DFT results

At the r2SCAN+rVV10 level, tetragonal (P42/nmc) HfO2:B with B at a cation-site fraction of 12.5% and compensating V_O at an O-site fraction of 3.12% (σ = 0, single SQS configuration, Hf28B4O62) (remark: the tetragonal cell is distorted, and is tetragonal only on average) shows a cell volume normalized per cation site of 32.24 Å3.
According to r2SCAN+rVV10, antipolar orthorhombic (Pbca) Hf0.5Zr0.5O2 with Te on 12.5% of the cation sites (stress-free, one quasi-random Hf14Zr14Te4O64 cell) has a cell volume normalized per cation site of 34.02 Å3.
At the r2SCAN+rVV10 level, polar o-HfO2 with 6.25% of the cations replaced by Ca and 3.12% of the O sites left vacant as compensation (σ = 0, single SQS configuration, Hf30Ca2O62) shows a cell volume normalized per cation site of 33.46 Å3 and a mean polar displacement of the anions from their fluorite sites of 0.268 Å.
At the r2SCAN+rVV10 level, zinc blende Al0.75Sc0.25N with Zr on 6.25% of the cation sites and compensating vacancies on 2.08% of the cation sites (stress-free, one quasi-random Al32Sc12Zr3N48 cell) shows a cell volume normalized per cation site of 23.33 Å3.
At the r2SCAN+rVV10 level, polar o-Hf0.5Zr0.5O2 with 6.25% of the cations replaced by Mg and 3.12% of the O sites left vacant as compensation (zero pressure, single Hf15Zr15Mg2O62 SQS realization, uniform (no nucleation or domain walls) switching through the tetragonal phase) (remark: the tetragonal structure is distorted) shows a V/N_cation at the transition state of 33.32 Å3 and a theoretical energy band gap (at the transition state) of 4.5 eV.
At the r2SCAN+rVV10 level, Zn-substituted wurtzite GaN, 12.5% on cation sites, with 4.17% of N sites vacant to compensate (σ = 0, single SQS configuration, Ga42Zn6N46) shows a cell volume normalized per cation site of 23.02 Å3, an axial ratio c/a of 1.628 and a mean wurtzite internal parameter u of 0.3773.
At the r2SCAN+rVV10 level, Ga,Sc-codoped polar orthorhombic (Pca2_1) Hf0.5Zr0.5O2 with Ga on 3.12% and Sc on 3.12% of the cation sites and compensating vacancies on 1.56% of the O sites (unstressed, one Hf15Zr15GaScO63 SQS, +P to −P along the lowest unconstrained path located, 32 f.u. switched) shows a V/N_cation at the transition state of 33.49 Å3 and a theoretical energy band gap (at the transition state) of 4.2 eV.
At the r2SCAN+rVV10 level, halite-structured GaN with a cation-site Zn occupancy of 4.17% and an anion-site O occupancy of 4.17% (σ = 0, single SQS configuration, Ga46Zn2N46O2) shows a cell volume normalized per cation site of 18.71 Å3.
At the r2SCAN+rVV10 level, tetragonal (P42/nmc) ZrO2:Pb with Pb at a cation-site fraction of 3.12% and compensating V_O at an O-site fraction of 1.56% (σ = 0, single SQS configuration, Zr31PbO63) shows a cell volume normalized per cation site of 33.80 Å3.
At the r2SCAN+rVV10 level, t-phase (P42/nmc) HfO2 with P dopants on 12.5% and compensating vacancies on 3.12% of the cation sublattice (σ = 0, single SQS configuration, Hf27P4O64) (remark: the tetragonal cell is distorted, and is tetragonal only on average) shows a cell volume normalized per cation site of 33.14 Å3.
According to r2SCAN+rVV10, antipolar orthorhombic (Pbca) Hf0.5Zr0.5O2 with Zn on 3.12% of the cation sites and compensating vacancies on 1.56% of the O sites (stress-free, one quasi-random Zr16Hf15ZnO63 cell) has a cell volume normalized per cation site of 33.28 Å3.
According to r2SCAN+rVV10, polar orthorhombic (Pca21) ZrO2 with Gd on 12.5% of the cation sites and Nb on 12.5% of the cation sites (σ = 0, single SQS configuration, Zr24Gd4Nb4O64) has a cell volume normalized per cation site of 34.43 Å3 and a mean polar displacement of the anions from their fluorite sites of 0.282 Å.
According to r2SCAN+rVV10, tetragonal (P42/nmc) ZrO2:Al with Al at a cation-site fraction of 6.25% and compensating V_O at an O-site fraction of 1.56% (ε_xx = ε_yy = -2% referred to the polar phase's (111) plane, this phase's own lowest-energy orientation, one SQS realization, Zr30Al2O63) has a cell volume normalized per cation site of 33.26 Å3 and a σ_∥ (mean in-plane stress, tensile positive) of -1.4 GPa.
At the r2SCAN+rVV10 level, Ca-Zr co-doped wurtzite GaN with 8.33% Ca and 8.33% Zr on the cation sites (unstressed, one Ga40Ca4Zr4N48 SQS, +P to −P along the lowest unconstrained path located, 48 f.u. switched) shows a V/N_cation at the transition state of 24.61 Å3, a transition-state c/a ratio of 1.604 and a theoretical energy band gap (at the transition state) of 2.0 eV.
According to r2SCAN+rVV10, Pca2₁ HfO2 with 6.25% Si on the cation sites ((001) film, -1% biaxial strain, Hf30Si2O64 SQS cell, homogeneous polarization switching via the tetragonal phase) (remark: the tetragonal structure is distorted) has a V/N_cation at the transition state of 32.58 Å3 and a theoretical energy band gap (at the transition state) of 4.9 eV.
According to r2SCAN+rVV10, o-Hf0.5Zr0.5O2 (Pca2₁, polar) ((001) film, biaxial strain ε = +3%, one Hf16Zr16O64 quasirandom cell, lowest-lying unconstrained +P to −P path found, 32 f.u.) has a V/N_cation at the transition state of 35.14 Å3 and a theoretical energy band gap (at the transition state) of 4.6 eV.
At the r2SCAN+rVV10 level, rock salt Al0.83Sc0.17N with O on 12.5% of the anion sites and compensating vacancies on 4.17% of the cation sites (stress-free, one quasi-random Al38Sc8N42O6 cell) shows a cell volume normalized per cation site of 17.51 Å3.
At the r2SCAN+rVV10 level, wurtzite GaN with Sc on 25% of the cation sites ((0001) film at -2% biaxial strain, one quasi-random Ga36Sc12N48 cell, uniform polarization reversal through the layered hexagonal structure) shows a V/N_cation at the transition state of 22.87 Å3, a transition-state c/a ratio of 1.609 and a theoretical energy band gap (at the transition state) of 2.7 eV.
At the r2SCAN+rVV10 level, polar orthorhombic (Pca21) ZrO2 with Y on 6.25% of the cation sites, Ti on 3.12% of the cation sites and compensating vacancies on 1.56% of the O sites (stress-free, one quasi-random Zr29Y2TiO63 cell) shows a cell volume normalized per cation site of 34.15 Å3 and a mean polar displacement of the anions from their fluorite sites of 0.264 Å.
At the r2SCAN+rVV10 level, Sc-substituted wurtzite GaN (50% cation-site substitution) ((0001) film, biaxial strain ε = -3%, one Ga24Sc24N48 quasirandom cell, lowest-lying unconstrained +P to −P path found, 48 f.u.) shows a V/N_cation at the transition state of 25.31 Å3, a transition-state c/a ratio of 1.654 and a theoretical energy band gap (at the transition state) of 3.0 eV.
At the r2SCAN+rVV10 level, Ca,O-codoped wurtzite AlN with 2.08% of the cation sites occupied by Ca and 2.08% of the anion sites by O (σ = 0, single SQS configuration, Al47CaN47O) shows a cell volume normalized per cation site of 20.96 Å3, an axial ratio c/a of 1.598 and a mean wurtzite internal parameter u of 0.3825.
At the r2SCAN+rVV10 level, charge-compensated wurtzite Ga0.75Sc0.25N with 4.17% of the cation sites and 4.17% of the N sites vacant (cell relaxed to zero stress, single Ga34Sc12N46 SQS, all units switched together via the layered hexagonal phase) (remark: includes an atom's hop to another site) shows a V/N_cation at the transition state of 22.84 Å3, a transition-state c/a ratio of 1.336 and a theoretical energy band gap (at the transition state) of 0.9 eV.
At the r2SCAN+rVV10 level, polar o-ZrO2 with 3.12% of the cations replaced by Mg and 1.56% of the O sites left vacant as compensation ((111) film, -2% biaxial strain, one Zr31MgO63 SQS) shows a cell volume normalized per cation site of 33.17 Å3, a mean polar displacement of the anions from their fluorite sites of 0.287 Å and a σ_∥ (mean in-plane stress, tensile positive) of -7.5 GPa.
At the r2SCAN+rVV10 level, zinc blende Al0.67Sc0.33N with Ga on 16.7% of the cation sites (stress-free, one quasi-random Al24Sc16Ga8N48 cell) shows a cell volume normalized per cation site of 23.57 Å3.